Simulation summary

RuAg2Zn5 (Fmmm), neutral Ru vacancy, 32-atom cell, from the pure elements
functional: PET-MAD-S 1.6 (machine-learned potential)
energy of formation: 0.79 eV

Pt4SnSe10 (No. 164), point defect V_Se (q = 0) (site 4 of 5), vs. pure elements, 45 atoms/cell
functional: MACE-MPA-0 (machine-learned potential)
remark: doubtful: it includes the strain energy of another functional's geometry
energy of formation: 1.52 eV

ordered Ga0.5Al0.5As (No. 1), point defect V_Al (q = 0) (site 2 of 3), vs. pure elements, 24 atoms/cell
functional: PBEsol
remark: doubtful
energy of formation: 3.61 eV

ordered Ag3In0.5Al0.5 (No. 123), point defect V_Ag (q = 0) (next to 8 Ag and 4 Al), vs. pure elements, 32 atoms/cell
functional: LDA
remark: doubtful: it includes the strain energy of another functional's geometry
energy of formation: 1.11 eV

ordered WS1.5Se0.5 (No. 44), point defect Se_W (q = 0) (next to 4 S and 2 Se), vs. pure elements, 24 atoms/cell
functional: GAM
remark: doubtful: it includes the strain energy of another functional's geometry
energy of formation: 5.59 eV

K4OBr2 (No. 139), point defect V_O (q = 0), vs. pure elements, 35 atoms/cell
functional: MACE-MPA-0+D3(BJ) (machine-learned potential)
energy of formation: 4.75 eV

Ge3Si4 (No. 119), point defect V_Si (q = 0) (site 2 of 4), supercell of 28 atoms, under germanium-rich conditions
functional: HSE06
remark: doubtful: it includes the strain energy of another functional's geometry
energy of formation: 3.64 eV

WMoS3Te (Pm), neutral Te-on-Mo antisite (next to 5 S and 1 Te), 24-atom cell, from the pure elements
functional: r2SCAN+D3(BJ)
energy of formation: 6.16 eV

B6N3P2As (No. 156), point defect P_B (q = 0) (site 5 of 6), vs. pure elements, 48 atoms/cell
functional: r2SCAN
energy of formation: 5.51 eV

Zr2V3Ir (P63/mmc), neutral V-on-Ir antisite, 36-atom cell, from the pure elements
functional: PET-MAD-S 1.6 (machine-learned potential)
energy of formation: 2.85 eV

B5N4P (No. 44), point defect V_B (q = 0) (next to 2 N and 2 P), vs. pure elements, 70 atoms/cell
functional: r2SCAN+rVV10
remark: doubtful: the cell isn't fully relaxed
energy of formation: -0.76 eV

BiNi2Y5 (No. 69), point defect V_Bi (q = 0), vs. pure elements, 32 atoms/cell
functional: PBEsol
energy of formation: 3.05 eV